crystal; space group; system; method; density of states within about 0.2 eV of the Fermi level [states/eV per atom]
RhNiP(10-10) slab; P-62m, No. 189; thickness t = 20.4 Å; r²SCAN+rVV10; 0.496
V3Ga2; P4/mbm; -; BEEF-vdW; 0.549
ZrRhGe(010) slab; Pnma, No. 62; thickness t = 8.0 Å; LDA; 0.704
Ti2VSn(110) slab; P4/mmm, No. 123; thickness t = 11.7 Å; HSE03; 0.799
Sc6C2Bi3(101) slab; I4/mmm, No. 139; thickness t = 13.0 Å; r²SCAN+SOC; 0.470
SbSe2; P-3m1; sheet, 5 layers; r²SCAN+D3(BJ); 0.543
Ti3Ga(111) slab; Pm-3m, No. 221; thickness t = 13.7 Å; r²SCAN+SOC; 1.198
Nb3Pd2(101) slab; I4/mmm, No. 139; thickness t = 11.0 Å; optB88-vdW; 0.978